Calculated properties

Compound  Space group  Theory  Raman scattering efficiency of the strongest peak in the 1800–2800 cm⁻¹ range [10⁻⁹ per cm and steradian]
tetragonal NaBH4  P42/nmc, No. 137  r2SCAN  328.2
K2PtH6  Fm-3m  r2SCAN  292.9
strontium ruthenium hydride Sr2RuH6  Fm-3m, No. 225  r2SCAN  0.0